Computed values

Calculations on Lu2Sc2C3 (space group I2_13, No. 199) with DFT-r2SCAN yield a bulk modulus of 97 GPa. With DFT-HSE06, we obtain for LaSm3O4Te2 (space group P4mm) a volume of 20.8 Å³ per atom. Calculations on YTiRuO6 (space group Pna21) with DFT-r2SCAN yield a magnetic moment of 0.00 μB per atom. With PBEsol+U+V, we obtain for wolframite-type FeWO4 (element: Fe) a mean U by linear response of 8.07 eV, a mean V to the ligands by linear response of 1.18 eV and a d share of the valence-band top by PBEsol+U+V of 27 %. With the Bethe-Salpeter equation for an X-ray absorption spectrum (on r²SCAN's bands), we obtain for (NS2)(AsF6) (space group C2/m) a cross-section at the first peak of the N K edge by the Bethe-Salpeter equation of 9.15 Mb. Calculations on NiPdO3 (space group C2/m, No. 12) with r²SCAN+U yield a formation energy of -0.78 eV per atom. Calculations on CsCuO (space group I41/amd) with DFT-r2SCAN yield a magnetic moment of 0.00 μB per atom. With DFT-r2SCAN, we obtain for the TiNb2C3 (131) surface (space group C2/m, No. 12) a surface energy of 1.65 J/m². Calculations on TiAlGe (space group Cmcm) with DFT-r2SCAN yield a computed band gap of 0.00 eV. Calculations on KAg2SbS4 (space group I222, No. 23) with DFT-r2SCAN yield a computed band gap of 0.71 eV. Calculations on AgIr3S6 (space group C2/m) with DFT-HSE06 yield an electronic permittivity of 9.14, a lowest optical vibration at Γ of 40 cm⁻¹ and a highest vibration at Γ, with the longitudinal shift of 456 cm⁻¹. Calculations on the D4-ordered AgSbTe2 (111) surface with DFT-r2SCAN (remark: perhaps lowered by a distortion) yield a surface energy of 0.27 J/m². With DFT-HSE06, we obtain for KCd3InTe5 (space group P2_13, No. 198) a computed band gap of 2.41 eV. Calculations on Tm3S4 (space group Pmmm, No. 47) with r²SCAN+rVV10 yield a volume of 22.5 Å³ per atom. With DFT-r2SCAN, we obtain for half-Heusler MnNiSb (space group F-43m, No. 216) a bulk modulus of 111 GPa. With DFT-r2SCAN, we obtain for the Ga3O3N (0001) surface (space group P6_3/m, No. 176) a surface energy of 1.24 J/m².